First-principles data

[r2SCAN meta-GGA] Al5N2P2As (space group R3m), (11-20) surface, 3.6 Å film (remark: doubtful: it includes the strain energy of another functional's geometry): surface energy = 0.31 J/m²
[SevenNet-0 (machine-learned potential)] Li2ClF(110) slab (space group P4/mmm, no. 123), 16.5 Å thin film: surface energy = -0.26 J/m²
[r2SCAN meta-GGA] Mg5Au(10-10) slab (space group R32, no. 155), 4.6 Å thin film (remark: doubtful: it includes the strain energy of another functional's geometry): surface energy = 0.86 J/m²
[DFT (PBE)] WTiO4(100) slab (space group I-4m2, no. 119), 7.9 Å thin film: surface energy = 0.79 J/m²
[DFT (PBE)] SrMg2N2(11-20) slab (space group P-3m1, no. 164), 5.5 Å thin film: surface energy = 1.40 J/m²
[r2SCAN meta-GGA] rhombohedral indium oxide(0001) slab, 7.3 Å thin film: surface energy = 1.29 J/m²
[PBE+D3(BJ)] gallium arsenide(110) slab, 4.0 Å thin film (remark: doubtful: it includes the strain energy of another functional's geometry): surface energy = 0.67 J/m²; vs experiment: surface energy = 0.76 J/m² ((110) face, fracture surface energy)
[DFT (PBE)] ZrSnO4(001) slab (space group I4_1/amd, no. 141), 5.2 Å thin film: surface energy = 1.78 J/m²
[DFT (PBE)] Pb3CdS4(11-20) slab (space group R-3m, no. 166), 6.2 Å thin film: surface energy = 0.40 J/m²
[DFT (PBEsol)] PtCoO2 delafossite(11-20) slab, 5.6 Å thin film: surface energy = 1.91 J/m²
[r2SCAN meta-GGA] In2AlAs2Sb(010) slab (space group Imm2, no. 44), 8.6 Å thin film: surface energy = 0.59 J/m²
[LDA (VWN)] Hg2In(100) slab (space group I4/mmm, no. 139), 7.3 Å thin film (remark: doubtful: it includes the strain energy of another functional's geometry): surface energy = 0.54 J/m²
[PW91] monoclinic dicopper tin trisulfide(010) slab, 17.5 Å thin film (remark: doubtful: it includes the strain energy of another functional's geometry): surface energy = 0.48 J/m²
[DFT (PBE)] GaAlN2 (space group P3m1), (11-20) surface, 6.3 Å film: surface energy = 1.88 J/m²
[PET-OMAD-S (machine-learned potential)] CaCdZn (space group Ima2), (010) surface, 12.0 Å film: surface energy = 0.82 J/m²
[DFT (PBEsol)] Al3AsSb2(11-20) slab (space group P3m1, no. 156), 6.4 Å thin film: surface energy = 0.67 J/m²
[DFT (PBE)] NiPd (space group P-3m1), (10-10) surface, 7.0 Å film: surface energy = 1.36 J/m²
[LAK] BaGeO3 (space group P212121), (001) surface, 19.3 Å film (remark: doubtful: it includes the strain energy of another functional's geometry): surface energy = 0.47 J/m²
[DFT-LDA] TiSiN2O(010) slab (space group Cc, no. 9), 8.7 Å thin film (remark: doubtful: it includes the strain energy of another functional's geometry): surface energy = 1.71 J/m²
[DFT (PBEsol)] TiN (space group P-6m2), (11-20) surface, 7.2 Å film: surface energy = 2.56 J/m²
[DFT (PBE)] Ag2Al3(001) slab (space group C2/m, no. 12), 15.0 Å thin film: surface energy = 0.92 J/m²
[PW91] rock-salt PbTe (space group Fm-3m), (001) surface, 16.1 Å film (remark: doubtful: it includes the strain energy of another functional's geometry): surface energy = 0.18 J/m²
[SevenNet-l3i5 (machine-learned potential)] PtSn4(001) slab (space group Ccce, no. 68), 9.6 Å thin film: surface energy = 0.44 J/m²
[PET-OMat-S (machine-learned potential)] MoAg(010) slab (space group P2_1/m, no. 11), 6.1 Å thin film: surface energy = 1.83 J/m²
[SevenNet-l3i5 (machine-learned potential)] AuInSn(0001) slab (space group R-3m, no. 166), 22.9 Å thin film: surface energy = 0.26 J/m²
[SCAN] In2AlPAs2(010) slab (space group Imm2, no. 44), 12.5 Å thin film (remark: doubtful: it includes the strain energy of another functional's geometry): surface energy = 0.60 J/m²
[SevenNet-0 (machine-learned potential)] TiGeSb(100) slab (space group P4/nmm, no. 129), 7.4 Å thin film: surface energy = 0.98 J/m²
[DFT (PBEsol)] CuSe2 (space group Pa-3), (001) surface, 6.1 Å film: surface energy = 0.28 J/m²
[WC] rock-salt YBi (space group Fm-3m), (001) surface, 9.5 Å film (remark: doubtful: it includes the strain energy of another functional's geometry): surface energy = 0.60 J/m²
[rigid-ion Morse (force field)] MgZn2O3(11-20) slab (space group P3m1, no. 156), 9.7 Å thin film: surface energy = 1.28 J/m²
[r2SCAN meta-GGA] Fe3Co2Al(110) slab (space group P4/mmm, no. 123), 5.9 Å thin film (remark: doubtful: it includes the strain energy of another functional's geometry): surface energy = 2.18 J/m²
[PBEsol+D3] BiCuSeO (space group P4/nmm), (100) surface, 5.9 Å film (remark: doubtful: it includes the strain energy of another functional's geometry): surface energy = 1.05 J/m²